Simulation summary

orthorhombic Hf2ZrIrN in Cmcm, (110) surface, 12.4 Å slab | DFT (r2SCAN) | DOS within ~0.2 eV of E_F 0.578 states/eV per atom
NiAu2Zn3, (101) film, thickness ≈ 9 Å, indices referred to the ordered cell | hybrid DFT (HSE06) | DOS within ~0.2 eV of E_F 0.256 states/eV per atom
hexagonal Sc3Ir2In3 in P-62m | BEEF-vdW | DOS within ~0.2 eV of E_F 0.718 states/eV per atom
tetragonal MgPt5Pd2 in I4/mmm, (100) surface, 5.8 Å slab | hybrid DFT (HSE06) (remark: doubtful: the k-mesh, or the interpolation on it, may be too coarse) | DOS within ~0.2 eV of E_F 0.781 states/eV per atom
Ni3Te2Se4 in C2/m, (010) surface, 7.3 Å film | DFT-PBEsol | DOS within ~0.2 eV of E_F 0.565 states/eV per atom
monoclinic Sc5Co in C2/m | vdW-DF2 | DOS within ~0.2 eV of E_F 1.385 states/eV per atom
tetragonal HfPd2Au in P4/mmm, (110) surface, 7.3 Å slab | TM | DOS within ~0.2 eV of E_F 0.453 states/eV per atom
Mn2AlSi in P4/mmm, (110) surface, 8.1 Å film | HISS | DOS within ~0.2 eV of E_F 0.395 states/eV per atom | spin polarisation of the electronic states near the Fermi level -51.62 % | largest local spin magnetic moment μ_spin 3.932 μ_B
VMo3, (010) film, about 9 Å thick ({110} on the underlying cubic axes), with Ti for the outermost V | hybrid DFT (HSE06) (remark: doubtful) | DOS within ~0.2 eV of E_F 0.669 states/eV per atom
orthorhombic Ru3Ga2Al in Cmmm, (010) surface, 19.0 Å slab | BLYP | DOS within ~0.2 eV of E_F 0.950 states/eV per atom
cubic LiO2 in Pa-3, (001) surface, 9.6 Å slab | DFT-PBEsol | DOS within ~0.2 eV of E_F 0.809 states/eV per atom
LaIrZn, (11-20) film, about 11 Å thick | N12 | DOS within ~0.2 eV of E_F 0.453 states/eV per atom
Pd2Ag7 in P-31m | MS1 (remark: doubtful) | DOS within ~0.2 eV of E_F 0.346 states/eV per atom
tetragonal Zr4TiC5 in I4/mmm, (001) surface, 11.5 Å slab | DFT (r2SCAN) | DOS within ~0.2 eV of E_F 0.141 states/eV per atom
monoclinic RhAgTe4 in P2/m, (100) surface, 20.5 Å slab | DFT-PBEsol | DOS within ~0.2 eV of E_F 0.370 states/eV per atom
Pd2AuGa2 in P4/mbm, (100) surface, 3.6 Å film | DFT-PBEsol | DOS within ~0.2 eV of E_F 0.541 states/eV per atom
PdNi2P, (010) film, thickness ≈ 8 Å, indices referred to the ordered cell | DFT (r2SCAN) | DOS within ~0.2 eV of E_F 0.579 states/eV per atom
Ba6Mg2In in Fmmm, (001) surface, 9.1 Å film | vdW-DF (remark: doubtful) | DOS within ~0.2 eV of E_F 0.994 states/eV per atom
monoclinic YZr5N6 in C2/m, (010) surface, 9.7 Å slab | DFT (r2SCAN) | DOS within ~0.2 eV of E_F 0.340 states/eV per atom
hexagonal Ba4Rh2AuZn in P-6m2, (11-20) surface, 11.3 Å slab | DFT-PBEsol | DOS within ~0.2 eV of E_F 0.665 states/eV per atom
monoclinic In2Te in C2/m, (100) surface, 12.9 Å slab | hybrid DFT (HSE06) | DOS within ~0.2 eV of E_F 0.256 states/eV per atom
rhombohedral Ni3Cu2 in R-3m, (10-11) surface, 4.3 Å slab | DFT-PBEsol | DOS within ~0.2 eV of E_F 1.339 states/eV per atom | spin polarisation of the electronic states near the Fermi level -73.57 % | largest local spin magnetic moment μ_spin 0.735 μ_B
orthorhombic Nb3V5 in Cmmm, (100) surface, 7.8 Å slab | hybrid DFT (HSE06) | DOS within ~0.2 eV of E_F 0.756 states/eV per atom
Co4GaSe8 in F-43m, (001) surface, 15.0 Å film | vdW-DF3-opt1 | DOS within ~0.2 eV of E_F 0.503 states/eV per atom
tetragonal ZrNb3C2N2 in P4/mmm, (110) surface, 11.1 Å slab | DFT-PBEsol (remark: doubtful) | DOS within ~0.2 eV of E_F 0.347 states/eV per atom
monoclinic IrCu in C2/m, (100) surface, 10.7 Å slab | vdW-DF | DOS within ~0.2 eV of E_F 1.247 states/eV per atom
Ti2TaNb8 in C2/m, (100) surface, 11.6 Å film | HISS | DOS within ~0.2 eV of E_F 0.922 states/eV per atom
NbWMo3 in I4mm, (100) surface, 11.1 Å film | rev-vdW-DF2 | DOS within ~0.2 eV of E_F 0.905 states/eV per atom
Cr2GaC in R3m, (11-20) surface, 4.2 Å film | DFT-PBEsol | DOS within ~0.2 eV of E_F 0.651 states/eV per atom | spin polarisation of the electronic states near the Fermi level 4.93 %
Te in Pm-3m, (001) surface, 6.5 Å film | DFT (r2SCAN) (remark: doubtful) | DOS within ~0.2 eV of E_F 0.743 states/eV per atom
monoclinic LaSc2Rh9 in C2/m, (100) surface, 12.6 Å slab | vdW-DF3-opt2 | DOS within ~0.2 eV of E_F 1.020 states/eV per atom
rhombohedral Cu7Al6 in R-3m, (10-11) surface, 4.1 Å slab | DFT (r2SCAN) | DOS within ~0.2 eV of E_F 0.440 states/eV per atom